DFT results

| Compound | Space group | System | Functional | Conduction band minimum below the vacuum level [eV] |
|---|---|---|---|---|
| skutterudite Co2Ge3S3(01-12) | R-3, rhombohedral | Ge2S2 termination above Co2GeS, from the bulk band edges | DFT-HSE06 | 3.6 |